{"compound": "rhombohedral Al5P2AsSb2", "space_group": "No. 160", "system": "-2% equibiaxial strain in (0001)", "method": "DFT (LDA)", "remark": "doubtful: the gap is so narrow that the bands may be crossed or inverted", "calculated smallest direct gap [eV]": 0.526}
{"compound": "trigonal Na6OPo2", "space_group": "No. 164", "method": "PET-MAD-S 1.6 (machine-learned potential)", "bulk modulus [GPa]": 23}
{"compound": "orthorhombic Co9Cu2Pd", "space_group": "No. 71", "method": "DFT-PBEsol", "density of states within about 0.4 eV of the Fermi level [states/eV per atom]": 1.147, "spin polarisation near the Fermi level [%]": -71.04, "shear modulus (Hill average) [GPa]": 97.41, "Young's modulus (Hill average) [GPa]": 254.7, "highest zone-centre vibration of the computed cell [cm⁻¹]": 271.8, "largest spin moment on one atom [μB]": 1.732}
{"compound": "monoclinic PbSi2CGe2", "space_group": "No. 8", "method": "DFT-r2SCAN", "volume [Å³/atom]": 20.4}
{"compound": "rhombohedral CdSiCl6", "space_group": "No. 148", "method": "SG4", "elastic Debye temperature [K]": 260.8}
{"compound": "Ir3Pb2Al", "space_group": "P4/mmm", "method": "PET-OMAD-S (machine-learned potential)", "elastic constant C44 [GPa]": 7.31, "Poisson's ratio (Hill average)": 0.423}
{"compound": "YAgSe2", "space_group": "C2/m", "method": "DFT (LDA)", "electron effective mass [m_e]": 0.97}
{"compound": "rhombohedral Sn3AsO4F3", "space_group": "No. 146", "system": "in the unit cell of Sn3PO4F3", "method": "B1WC", "calculated smallest direct gap [eV]": 4.556}